First-principles data

crystal & space group & method & result \\
\hline
Cd$_{3}$CaCs$_{4}$Br$_{12}$ & No. 229 & r²SCAN+rVV10 & electrons per atom (filled shells, Cs 5p) 6.0; band centre from the valence band top (filled shells, Cs 5p) -6.55 eV; electrons per atom (filled shells, Cd 4d) 10; band centre from the valence band top (filled shells, Cd 4d) -7.23 eV; electrons per atom (filled shells, Br 4p) 5.7; band centre from the valence band top (filled shells, Br 4p) -1.19 eV \\
AgBiSnTe3 & P21/m & r²SCAN+rVV10 & electrons per atom (filled shells, Ag 4d) 9.9; band centre from the valence band top (filled shells, Ag 4d) -4.27 eV; electrons per atom (filled shells, Bi 6s) 2.0; band centre from the valence band top (filled shells, Bi 6s) -10.82 eV; electrons per atom (filled shells, Bi 6p) 2.6; electrons per atom (filled shells, Sn 5s) 1.9 \\